First-principles data

According to r²SCAN with HSE06's opening, amorphous SiO2/largely crystalline HfO2 with an oxide layer of 50% B and 50% Y (remark: a learned potential made the glass) has a theoretical slab band gap of 5.055 eV.
At the r²SCAN with HSE06's opening level, the amorphous-SiO2/mostly crystalline HfO2 interface with an oxide layer of Tb and Ti in a 75:25 ratio (remark: a learned potential made the glass; 4f levels left out) shows a theoretical slab band gap of 4.547 eV.
According to r²SCAN with HSE06's opening, SiO2(amorphous)/HfO2(largely crystalline) with a layer of SnO_x containing 3.6×10¹⁴ cations/cm² (remark: a learned potential made the glass; this method failed its lab check) has a theoretical slab band gap of 3.842 eV.
At the r²SCAN with HSE06's opening level, amorphous SiO2/largely crystalline HfO2 with an oxide layer of 50% Tm and 50% Zr (remark: a learned potential made the glass; 4f levels left out) shows a theoretical slab band gap of 5.038 eV.